DFT results

We ran r2SCAN+rVV10 on a C atom (bonded to H, O and C) of intact adsorbed MeCHO on dehydrated amorphous SiO2 with strained, exposed Si sites and 1.4 free OH/nm² (θ = 0.69 nm⁻²) (remark: one small patch, and a learned potential made the glass; the surface is metastable, as it has a lower form; at best metastable, as a reacted form is lower) and found that its carbon–hydrogen bond length is 1.10 Å, its carbon–oxygen bond length is 1.24 Å, its C–C bond length is 1.46 Å and its z coordinate relative to the highest non-hydrogen atom of the slab without adsorbate is 0.9 Å.